Computed values

| compound | space group | case | observed | method | result |
|---|---|---|---|---|---|
| Sc2PdAl8 | P4/mmm | - | - | DFT-LDA | shear modulus 69 GPa; tensile modulus 169 GPa |
| CsLuHgTe$_{3}$ | Cmcm, #63 | - | - | HSE | calculated direct band gap 1.67 eV; calculated band gap with SOC 1.41 eV |
| orthorhombic FeGaO$_{3}$ | Pna2$_{1}$, #33 | - | density = 5.53 g/cm³ (orthorhombic, single crystal, X-ray density, Ga(2-x)Fe(x)O3 with x near 1, X-ray diffraction) | r2SCAN+U | mass density 5.51 g/cm3; E$_{hull}$ (compound itself excluded from the hull) 10 meV/atom |
| Ni3Cu | I4/mmm | - | - | r²SCAN | elongation of the Wulff shape 1; ECS flatness 1; Wulff-shape surface energy Σγ_hkl A$_{hkl}$/ΣA_hkl 2.11 J/m²; energy of formation for a particle 5 nanometres in size 0.224 eV/atom; degree of sphericity of the equilibrium crystal habit 0.92; relative area of the {001} form in the equilibrium morphology 4.9 % |
| Ta$_{4}$W$_{2}$Mo$_{3}$ | I4/mmm, #139 | (109) surface plane | - | r²SCAN | work function 4.73 eV |
| Ho3Au3Sb4 | I-43d | - | - | r²SCAN | mean atomic volume 24.0 Å³/atom |
| YSn$_{3}$ | Amm2, #38 | - | - | r²SCAN | mean atomic volume 27.0 Å³/atom |
| GaAl$_{3}$O$_{6}$ | P$\bar{1}$, #2 | - | - | r²SCAN | mean atomic volume 9.6 Å³/atom |